DFT results

We ran B1WC on Sc2In3AlN6 (space group C2/m) and found that its theoretical band gap is 2.86 eV.
When Zr2Nb (space group I4/mmm) (on the lattice of Ta2Nb) is calculated with vdW-DF-cx, the theoretical band gap is 0.00 eV.
We ran BLYP+D3(BJ) on Rb2NaInF6 (space group I4/m) (+3.6% (110) biaxial strain, out-of-plane dimension fixed) and found that its theoretical band gap is 4.86 eV.
We ran hybrid DFT (HSE06) on La2CoSn (space group R3m) and found that its theoretical band gap is 0.00 eV.
We ran hybrid DFT (HSE06) on AgInSe2O8 (space group C2/m) and found that its theoretical band gap is 2.77 eV.
We ran DFT (PBEsol) on Y6AlGaSe4 (space group C2/m) (+1.5% equibiaxial strain in (001)) and found that its theoretical band gap is 0.00 eV.
We ran hybrid DFT (HSE06) on GaAl3P3Sb (space group Cm) and found that its theoretical band gap is 1.03 eV.
We ran DFT (PBEsol) on NaGaSiO4 (space group I-4) and found that its theoretical band gap is 4.05 eV.